Q: What does transition-state theory on ωB97M-V//r²SCAN+rVV10 give for the reaction OH* + OctPO3H2 → C8H18O3P* + H2O (OctPO3H2 = octylphosphonic acid) on amorphous SiO2 with 4.1 OH/nm² (in-plane cell area 2.90 nm², pressure of the gas 10 Pa) (remark: r2SCAN+rVV10 missed its lab check on sticking probabilities; one patch of a glass that a learned potential made; the slab has a lower form; with estimated vibrations)?
A: The lg(r_net / s⁻¹) per site, competing pathways excluded, T = 150 °C is 0.4, the lg(r_net / s⁻¹) per site, competing pathways excluded, T = 250 °C is 1.8, the lg(r_net / s⁻¹) per site, competing pathways excluded, T = 350 °C is 0.7 and the lg(r_net / s⁻¹) per site, competing pathways excluded, T = 450 °C is -0.1.